Simulation summary

Within HSE06 hybrid DFT, the Hf–vacancy complex (Hf_In–V_Zn) in InGaZnO4 (P2/m) (Ga and Zn ordered in rows, charge 0, spin 1/2, on the In site with 6 O at a mean 2.19 Å, about C1 symmetry, nucleus: In with 6 O at 2.11 to 2.24 Å, 4.75 Å from the atom with the most spin) (remark: this charge is never the stable one; the sign means little, as η is near 1) is found to have a quadrupole coupling eQVzz/h of ¹¹⁵In of 176 MHz and a field-gradient asymmetry η of 0.97. Fe on In's site in bixbyite In2O3 (Ia-3) (charge +1, spin 2, on the In site with 6 O at a mean 2.19 Å, about C2 symmetry, nucleus: In with 6 O at 2.12 to 2.39 Å, 3.85 Å from the atom with the most spin, mean of 2 alike) was studied in HSE06 hybrid DFT, where its quadrupole coupling eQVzz/h of ¹¹⁵In equals 250 MHz, its field-gradient asymmetry η equals 0.40, its net spin on the atom (in its Voronoi cell) equals 0.003 electrons, its net s spin on the atom (in its PAW sphere) equals 0.001 electrons and its net p spin on the atom (in its PAW sphere) equals 0.002 electrons.